{"compound": "Ta2NbI7", "space_group": "I4/mmm", "method": "r2SCAN+rVV10", "heat of formation [eV atom⁻¹]": -0.5}
{"compound": "Li2NCl2", "space_group": "I4/mmm", "method": "r2SCAN", "high-frequency dielectric constant ε∞ (r2SCAN)": 2.62}